orthorhombic Sc4GeTe3 (space group Cmmm), (201) facet; r2SCAN+rVV10; work function 3.6 eV
rhombohedral AgSb3 (space group R-3m), (10-14) facet; r2SCAN+rVV10; work function 4.3 eV
orthorhombic CaAuIn2 (space group Cmcm), (130) facet; r2SCAN+rVV10; work function 3.7 eV
cubic Pd3CdH (space group Pm-3m), (110) facet; r2SCAN meta-GGA; work function 4.5 eV
monoclinic Ho2Mo2C3 (space group C2/m), (001) facet; r2SCAN meta-GGA; work function 4.2 eV
orthorhombic FeCoB (space group Fmmm), (113) facet; r2SCAN meta-GGA; work function 4.7 eV
Mo9Se11 (space group P63/m), (20-21) surface; r2SCAN meta-GGA; work function 5.5 eV
Hf4CuSi4 (space group C2/m), (001) surface; r2SCAN meta-GGA; work function 4.8 eV
tetragonal Sm2Cu2Cd (space group P4/mbm), (201) facet; r2SCAN meta-GGA; work function 3.4 eV
hexagonal Nb4H3Se2S6 (space group P63/mmc), (0001) facet; DFT-LDA; work function 6.2 eV
hexagonal Hf2TaB6 (space group P6/mmm), (10-10) facet; r2SCAN meta-GGA; work function 4.5 eV
orthorhombic HfZr7 (space group Immm), (100) facet; r2SCAN meta-GGA; work function 3.2 eV